Calculated properties

polar Pca2₁ HfO2 containing Ba on 3.12% of cation sites together with compensating O-site vacancies on 1.56% of O sites, (111) film at +1% biaxial strain, one quasi-random Hf31BaO63 cell | r²SCAN+rVV10 (remark: not checked against measurements) | lattice constant a: 5.277 Å | lattice constant b: 5.040 Å | lattice constant c: 5.084 Å
InP (F-43m) with Ge on 3.7% of the P sites (7.3×10²⁰ cm⁻³), periodic array of neutral dopants, at the undoped r2SCAN+rVV10 lattice, site symmetry -43m | r2SCAN (remark: not checked against measurements) | mean nearest-neighbor distance of Ge: 2.572 Å | displacement of Ge from the lattice site: 0.00 Å | mean nearest-neighbor distance of the replaced atom in the undoped host: 2.549 Å